Calculated properties

Formula  Space group  Theory  Result
C12H16OSe2  P-1  r2SCAN+rVV10  formation enthalpy -0.09 eV/atom
Pd8Pt2Sb  C2/m  r²SCAN  ħω_p (intraband, unscreened) 3.62 eV; smallest principal Drude plasma energy ħω_p 3.21 eV; ħω of the lowest plasmon 21.83 eV; plasmonic FOM (−Re ε/Im ε) at 633 nm 0.67; solar energy absorption of an opaque layer 28 %; visible light transmission (VLT) through a 10 nm film 22 %
Sc4Pd2AgAu  R-3m  r²SCAN  ρλ along the worst axis 10.3 ×10⁻¹⁶ Ω m²
ThY3K3Te8  R-3m, no. 166  r2SCAN+rVV10  volume 37.3 Å^3/atom
Ga2LaBr5  C2/c, no. 15  r2SCAN+rVV10  electric field gradient V_zz at La 7.01 ×10²¹ V/m²; (V_xx − V_yy)/V_zz at the La site 0.57; magnitude of the La quadrupole coupling constant 34.9 MHz; highest-frequency La NQR line 7.22 MHz; electric field gradient V_zz at Ga -1.99 ×10²¹ V/m²; (V_xx − V_yy)/V_zz at the Ga site 0.48
CrAl2GaS6  C2/c, no. 15  HSE  calculated E_g^dir 2.28 eV
Sr5Ba2  C2/m, no. 12  r²SCAN  elastic stiffness C44 11.3 GPa; elastic stiffness C55 7.9 GPa; elastic stiffness C66 11.7 GPa; elastic stiffness C15 4.6 GPa; elastic stiffness C25 0.0 GPa; elastic stiffness C35 -4.5 GPa
Ti3V2As3  P63/mcm  r²SCAN  Bader partial charge averaged over Ti sites 1.17 e; Bader partial charge averaged over V sites 0.76 e; Bader partial charge averaged over As sites -1.68 e